With HSE06, we obtain for ZnBe3S2Se2 (P3m1) a calculated VBM–CBM gap of 4.1 eV. With r²SCAN, we obtain for WVN (Cm) a ⟨dNN⟩ (V site, 3-fold coordination) of 2.017 angstrom.